Task: estimate the r2SCAN ΔSCF on r2SCAN+rVV10 geometries result for a surface Ru atom (bonded to O and 9 Ru, and to Cl of the adsorbate; 1.1 Å below the adsorbate-free surface's top heavy atom; one of 3 alike) beside adsorbed atomic Cl on (2×2)-O/Ru(0001) (0.25 ML, hcp hollow) (coverage 0.99 per nm²).
Answer: Ru 3d5/2 core-level binding energy relative to EF (calibrated against one experimental peak) 280.22 eV, Ru 3d5/2 core-level shift with respect to the substrate line 0.22 eV, initial-state term of ΔEB(Ru 3d5/2) relative to the substrate line 0.27 eV and Ru 3d5/2 final-state shift vs. the substrate line -0.05 eV